Calculated properties

PBEsol ΔSCF on r2SCAN+rVV10 geometries run on bare TiN(100), surface Ti atom (bonded to 5 N, and to Cl of the adsorbate; 0.1 Å below the adsorbate-free surface's top heavy atom; one of 3 alike) beside the adsorbed product of the step ZrCl4 → ZrCl3* + Cl*, coverage 0.86 per nm² (remark: its lab check passed, but had no case like this; its calibration, in a metal, may not carry over; the product may have lower forms) finished: core-level Ti 2p3/2 binding energy (from the Fermi level, calibrated to one measured line) = 454.81 eV
r2SCAN ΔSCF on r2SCAN+rVV10 geometries run on TiO2(101) (anatase, clean surface), surface Ti atom (bonded to 5 O, and to Cl of the adsorbate; 0.8 Å below the adsorbate-free surface's top heavy atom) beside reacted SiH2Cl2 (split into ClH2Si (on O and Ti) and Cl (on Ti)), adsorbed at a surface density of 0.86 × 10¹⁴ per cm² (remark: its lab check passed, but had no case like this; its calibration, in a metal, may not carry over; other products may be lower; less sure for a transition metal in a compound) finished: core-level Ti 2p3/2 binding energy (from the vacuum level of the adsorbate-free surface, calibrated to one measured line) = 463.29 eV